Simulation summary

1. ordered PbS0.75Se0.25 in R-3m, arsenic-on-selenium substitution (As_Se), 1 in every 4 substituted: PBEsol unit-cell edge length a 4.184 Å, c-axis lattice parameter 41.14 Å, average of the 6 shortest interatomic distances from the doping site 2.945 Å, volume change per atom -0.962 %
2. AgCu2Sn in P2_1/m: PBE unit-cell edge length a 5.004 Å, cell length b 4.490 Å, c-axis lattice parameter 5.801 Å, crystal density 9.015 g/cm^3, mean NN distance 2.682 Å, conventional-cell β 91.75 deg
3. Al3Au in Pm-3m: PBE unit-cell edge length a 4.051 Å, crystal density 6.941 g/cm^3, mean NN distance 2.865 Å, average distance between Au and its 12 nearest neighbours 2.865 Å
4. nickel in Fm-3m: PBE unit-cell edge length a 3.519 Å, crystal density 8.947 g/cm^3, mean NN distance 2.488 Å, average distance between Ni and its 12 nearest neighbours 2.488 Å [experiment: a = 3.52 Å (fcc, 298 K), density = 8.9 g/cm³ (fibre)]